Q: What does PBEsol ΔSCF on r²SCAN+rVV10 geometries give for a surface Hf atom (bonded to 6 O, and to O of the adsorbate; 1.6 Å below the adsorbate-free surface's top heavy atom) beside the adsorbed product of the step (O)2HfCl2* + H2O → (O)2HfCl(OH)* + HCl (earlier: HfCl4 binds at O-H and loses Cl as HCl, then the grafted group loses Cl as HCl to another O-H) on monoclinic HfO2(-111) hydroxylated to 2.3 bridged and 2.3 terminal OH groups/nm² (at a coverage of 0.76/nm²) (remark: its lab check passed, but had no case like this; the product may have lower forms; less sure for a transition metal in a compound)?
A: The Hf 4f7/2 chemical shift referenced to the substrate's own Hf 4f7/2 line is 0.29 eV.